crystal	space group	theory	result
LiCoTaSe4	R3m	DFT (PBEsol)	density 7.40 g/cm³; states at Fermi level 0.55 per eV per atom
rhombohedral CdBi₂PbO₆	R3	vdW-DF3-opt2	density 9.03 g/cm³; energy above competing phases 13 meV/atom
trigonal SnNaS	P3̄m1	r2SCAN+rVV10	density 3.33 g/cm³; energy above competing phases 80 meV/atom; cohesive energy 3.34 eV/atom
hexagonal PtPrSb	P6₃mc	r2SCAN+rVV10	density 10.35 g/cm³; energy above competing phases -80 meV/atom; states at Fermi level 0.25 per eV per atom
orthorhombic Nb₂NaRbO₆	Amm2	r2SCAN meta-GGA	density 4.97 g/cm³; energy above competing phases 28 meV/atom; cohesive energy 5.88 eV/atom
Sc2Ni2In	P4/mbm	r2SCAN meta-GGA	density 6.34 g/cm³; energy above competing phases 14 meV/atom; cohesive energy 4.48 eV/atom; states at Fermi level 0.52 per eV per atom
monoclinic AlZn₂SbN₄	Pc	r2SCAN meta-GGA	density 5.71 g/cm³; energy above competing phases 23 meV/atom; cohesive energy 3.93 eV/atom
cubic Co₄Ca₃Ge₄	I4̄3m	r2SCAN meta-GGA	density 5.58 g/cm³; cohesive energy 4.13 eV/atom; states at Fermi level 0.522 per eV per atom